DFT results

Calculations on Ba8Sc2Cr4Hf5V2As2O20 (P4/mmm) with PBEsol yield a density of 7.34 g/cm³, an energy above competing phases of 47 meV/atom and a states at Fermi level of 0.16 per eV per atom. With r2SCAN+rVV10, we obtain for Co3In2P4 (P21/c, no. 14) a formation energy of -0.36 eV/atom.